Simulation summary

When Pb4SSe2Te in P4/mmm is calculated with PBEsol, the volume per atom is 29.1 A^3/atom.

We ran HSE06 on In₃Zr in I4/mmm and found that its volume per atom is 22.3 A^3/atom.

We ran MACE-MPA-0 (machine-learned potential) on RhSr₂CdO₅ in Immm (-1.5% (001) biaxial strain) and found that its volume per atom is 14.5 A^3/atom.

We ran PBEsol on Sn₂Au₂CuAg in Immm and found that its volume per atom is 18.7 A^3/atom.

We ran GFN1-xTB (tight binding) on Al₂Ga₂NAs₃ in P4̄m2 (+1.5% (001) biaxial strain) and found that its volume per atom is 20.0 A^3/atom.

When SnMg₂SiAs₄ in I4̄ (-1% (100) biaxial strain) is calculated with PET-MAD-S 1.6 (machine-learned potential), the volume per atom is 25.3 A^3/atom.

When InCu₆Pt in P6̄m2 is calculated with PET-OMat-S (machine-learned potential), the volume per atom is 13.5 A^3/atom.

We ran PBEsol on Co₃SiTe₄ in I4̄2m and found that its volume per atom is 22.9 A^3/atom.

We ran PET-OMat-S (machine-learned potential) on Nb₇Ge in I4/mmm and found that its volume per atom is 18.0 A^3/atom.

When GaAl₂Fe₃ in P3̄m1 is calculated with PBEsol, the volume per atom is 11.6 A^3/atom.

We ran SevenNet-0 (machine-learned potential) on InZnCe in P6₃/mmc (+0.75% (112̄0) biaxial strain) and found that its volume per atom is 23.6 A^3/atom.

We ran EAM (force field) on TaPd2Cu in P4/mmm and found that its volume per atom is 15.3 A^3/atom.

When FeCo7 in Fm-3m (-1% biaxial strain in the (001) plane) is calculated with PBEsol, the volume per atom is 10.4 A^3/atom.

We ran MACE-MPA-0 (machine-learned potential) on AlCsTe₂ in Immm (4 GPa) and found that its volume per atom is 34.7 A^3/atom.

When SnZnNa₂Se₄ in I4̄2m (ordering with I4̄2m symmetry, 33% of pairs unlike) is calculated with PBEsol, the volume per atom is 22.9 A^3/atom.

We ran PET-OMat-S (machine-learned potential) on Pb₅SnS₆ in P2/m and found that its volume per atom is 26.7 A^3/atom.